## α-AlF3(01-12) at its fivefold site, reaction Al(NMe2)* + 2 F* → Al vacancy + AlF2(NMe2)(g) at a top Al atom (originally bonded to 5 F), 1.92 nm² cell
rev-vdW-DF2//r2SCAN+rVV10 results
remark: not checked against measurements; a state may be metastable
desorption energy of the volatile etch product: 4.44 eV

## surface-fluorinated monoclinic HfO2(-111) (F coverage: 18.3 atoms/nm²), reaction Hf(C2H5)* + 3 F* → Hf vacancy + HfF3(C2H5)(g) at a top Hf atom (originally bonded to already come out onto the surface, 6.3 Å from its site, and has 6 F), reconstructed surface, 1.31 nm² cell
rev-vdW-DF2//r2SCAN+rVV10 results
remark: not checked against measurements; the surface has many rebuilt forms, and lower ones may exist; the surface is metastable, as it has a lower form
desorption energy of the volatile etch product: 2.19 eV

## fluorinated α-Al2O3(0001), with 15.3 F per nm², reaction Al(C2H5)3* → Al vacancy + Al(C2H5)3(g) at a top Al atom (originally bonded to 3 O and 3 F), 1.37 nm² cell
rev-vdW-DF2//r2SCAN+rVV10 results
remark: not checked against measurements
desorption energy of the volatile etch product: 0.71 eV